Calculated properties

CsPbBr3 in R-3c, under biaxial strain of +3% in the (0001) plane by MACE-MPA-0+D3(BJ) (machine-learned potential) (remark: without LO-TO splitting) => highest zone-center phonon frequency 146 cm⁻¹